First-principles data

vacancy-compensated Nd-doped Pca2₁ ZrO$_2$, Nd on 6.25% of cation sites and vacancies on 1.56% of O sites, (111) film at +2% biaxial strain, one quasi-random Zr30Nd2O63 cell, uniform polarization reversal through the tetragonal structure / r2SCAN+rVV10 (remark: the tetragonal structure is distorted; 4f levels left out) / cell volume per cation at the saddle point 35.08 Å³ / computed band-gap energy (at the transition state) 3.8 eV
α-SiO$_2$ (cristobalite) (101) with 4.9 surface Si-CH$_3$ moieties per nm², etch step (*O)3Si(CH3) + HF(g) → (*O)2SiF(CH3) + *OH (HF breaking the Si-O back bond), 1.63 nm² cell / r2SCAN+rVV10 (remark: the saddle covers only a later part of the step) / Si-F distance at the transition state (a bond that the reaction forms) 1.66 Å / O-H distance at the transition state (a bond that the reaction forms) 0.96 Å / scissile F–H bond length in the transition structure 1.88 Å / scissile Si–O bond length in the transition structure 2.26 Å
the gas-phase dissociative electron attachment e⁻ + Y(NH2)(OiPr)2 → Y(NH2)(OiPr)⁻ + OiPr / PBE0-D3(BJ)//ωB97X-D3(BJ) (remark: not checked against measurements) / thermochemical threshold E$_{th}$(0 K) 3.98 eV
N_O point defect close to the interface of amorphous Al$_2$O$_3$ on amorphous InGaZnO$_4$, 5.2 Å into the amorphous Al2O3 from interface 2, at a site bonded to 3 Al / hybrid DFT (HSE06) (remark: one site in one model) / net magnetic moment (spin only) in charge state +3 0.00 Bohr magnetons / N–O bond length, the shortest bond of the N atom, in charge state +3 1.392 Å / intrinsic atomic orbital (IAO) partial charge of N in charge state +3 -0.18 e